Computed values

Q: What does r²SCAN give for MnFeN2 in I-42d?
A: The ρ_calc is 5.35 g/cm³, the formation energy with respect to competing phases is 38 meV per atom, the E_coh is 4.69 eV atom⁻¹ and the DOS(E_F) is 0.34 per eV per atom.

Q: What does r²SCAN give for Cr2V3Se6 in P312?
A: The ρ_calc is 5.84 g/cm³, the formation energy with respect to competing phases is 41 meV per atom and the E_coh is 4.22 eV atom⁻¹.

Q: What does r²SCAN give for LaSbO3 in P2_1/c?
A: The ρ_calc is 6.00 g/cm³, the formation energy with respect to competing phases is 101 meV per atom and the E_coh is 5.55 eV atom⁻¹.

Task: estimate the r2SCAN+U result for double perovskite Sr2NiReO6.
Answer: ρ_calc 7.03 g/cm³, formation energy with respect to competing phases 8 meV per atom and DOS(E_F) 0.39 per eV per atom

Q: What does r2SCAN+U give for LuFeO2(OH)2 in Cc?
A: The ρ_calc is 6.40 g/cm³ and the formation energy with respect to competing phases is 50 meV per atom.

Q: What does r²SCAN give for CaLaMgH7 in I4mm?
A: The ρ_calc is 3.21 g/cm³, the formation energy with respect to competing phases is 47 meV per atom and the E_coh is 2.92 eV atom⁻¹.

Q: What does r²SCAN give for KCrH3 in P6_3/mmc?
A: The ρ_calc is 2.09 g/cm³ and the E_coh is 2.42 eV atom⁻¹.

Task: estimate the GGA-PBE result for Mo2ZnN in P6_3/mmc.
Answer: ρ_calc 8.83 g/cm³, formation energy with respect to competing phases 112 meV per atom, E_coh 4.85 eV atom⁻¹ and DOS(E_F) 0.40 per eV per atom